Simulation summary

Q: What does PBEsol+D3(BJ) give for Cu2FN (space group P-4m2, #115) (remark: doubtful: it includes the strain energy of another functional's geometry)?
A: The formation energy is -0.06 eV per atom.

Task: estimate the PBE+D3(BJ) result for AlBPN (space group Pmc21) (remark: doubtful: it includes the strain energy of another functional's geometry).
Answer: formation energy -0.62 eV per atom

Q: What does r²SCAN+D3(BJ)-ATM+SOC give for Ga3Ge4Te4Tl (space group Cm, #8) (remark: doubtful: it includes the strain energy of another functional's geometry)?
A: The formation energy is -0.21 eV per atom.

Q: What does DFT (PBEsol) give for monoclinic Ni3Se4 (remark: doubtful: it includes the strain energy of another functional's geometry)?
A: The formation energy is -0.24 eV per atom.

Task: estimate the r2SCAN meta-GGA result for BaSrZrTiO6 (space group F-43m).
Answer: formation energy -3.50 eV per atom

Task: estimate the DFT (PBE) result for La2O2STe (space group Aem2, #39).
Answer: formation energy -2.53 eV per atom

Task: estimate the DFT (PBE) result for Na2O3Te (space group P321, #150) (remark: doubtful: it includes the strain energy of another functional's geometry).
Answer: formation energy -1.45 eV per atom
When Na2O3Te (P21/c) is measured, the formation enthalpy is -1003 kJ/mol.

Task: estimate the PET-OMAD-S (machine-learned potential) result for PdSi2Ti (space group Pmn21, #31).
Answer: formation energy -0.62 eV per atom

Task: estimate the DFT (PBE) result for Co3Ni3Sb2 (space group P4mm, #99) (remark: doubtful: it includes the strain energy of another functional's geometry).
Answer: formation energy -0.02 eV per atom

Q: What does LAK give for O8SnTi3 (space group R-3, #148) (remark: doubtful: it includes the strain energy of another functional's geometry)?
A: The formation energy is -2.86 eV per atom.

Task: estimate the PET-OMAD-S (machine-learned potential) result for ordered PbSe0.5Te0.5 (space group R-3m, #166).
Answer: formation energy -0.45 eV per atom

Q: What does vdW-DF-cx give for Sn3PtSe8 (space group C2/m) (remark: doubtful: it includes the strain energy of another functional's geometry)?
A: The formation energy is -0.39 eV per atom.

Task: estimate the DFT (PBEsol) result for MoSiC2 (space group R3m) (remark: doubtful: it includes the strain energy of another functional's geometry).
Answer: formation energy 0.28 eV per atom

Task: estimate the DFT (PBE) result for In2PAs (space group P213).
Answer: formation energy -0.11 eV per atom

Task: estimate the PET-MAD-S 1.6 (machine-learned potential) result for D023-Ga3Zr.
Answer: formation energy -0.52 eV per atom

Task: estimate the r2SCAN meta-GGA result for HgAs2O6 (space group P-31m).
Answer: formation energy -1.18 eV per atom

Task: estimate the SevenNet-0 (machine-learned potential) result for a 2D form of ordered GaTe0.5Se0.5.
Answer: formation energy -0.50 eV per atom

Q: What does r²SCAN+rVV10 give for GeBiSbTe4 (space group C2/m) (remark: doubtful: it includes the strain energy of another functional's geometry)?
A: The formation energy is -0.15 eV per atom.

Task: estimate the r2SCAN meta-GGA result for Bi2CaMg2 (space group P-3m1, #164) (remark: doubtful: it includes the strain energy of another functional's geometry).
Answer: formation energy -0.70 eV per atom

Task: estimate the r2SCAN meta-GGA result for ordered Ge0.5Si0.5O2 (space group C2/m, #12).
Answer: formation energy -2.24 eV per atom

Q: What does SevenNet-0 (machine-learned potential) give for CaF8MgSr2 (space group I4/mmm, #139)?
A: The formation energy is -3.71 eV per atom.

Task: estimate the PET-OMat-S (machine-learned potential) result for Pt3In2 (space group P63/mmc).
Answer: formation energy -0.48 eV per atom

Task: estimate the DFT (PBE) result for Li3GaAlInO6 (space group Cm).
Answer: formation energy -2.13 eV per atom

Task: estimate the r²SCAN+SOC result for HfN6TiZr4 (space group Cm, #8) (remark: doubtful: it includes the strain energy of another functional's geometry).
Answer: formation energy -1.85 eV per atom

Task: estimate the DFT (PBEsol) result for La3ThZn2 (space group Fmm2).
Answer: formation energy -0.13 eV per atom

Task: estimate the DFT (PBEsol) result for ordered CsPbCl1.5I0.5Br (space group Pmm2, #25).
Answer: formation energy -1.42 eV per atom

Q: What does PET-MAD-S 1.6 (machine-learned potential) give for ordered In0.75Ga0.25N (space group Pm, #6)?
A: The formation energy is -0.23 eV per atom.

Q: What does r2SCAN meta-GGA give for Al2GaP3 (space group Imm2, #44) (remark: doubtful: it includes the strain energy of another functional's geometry)?
A: The formation energy is -0.67 eV per atom.

Q: What does DFT (PBE) give for CoNiSi4 (space group R-3m, #166) (remark: doubtful: it includes the strain energy of another functional's geometry)?
A: The formation energy is -0.39 eV per atom.

Task: estimate the MACE-MPA-0+D3(BJ) (machine-learned potential) result for ordered CuIn0.5Al0.5O2 (space group P-3m1, #164).
Answer: formation energy -1.65 eV per atom

Q: What does DFT-LDA give for BiSbAsPO8 (space group Pm) (remark: doubtful: it includes the strain energy of another functional's geometry)?
A: The formation energy is -1.92 eV per atom.

Task: estimate the MS2 result for ordered In1.5Ga0.5O3 (space group R3, #146) (remark: doubtful: it includes the strain energy of another functional's geometry).
Answer: formation energy -1.68 eV per atom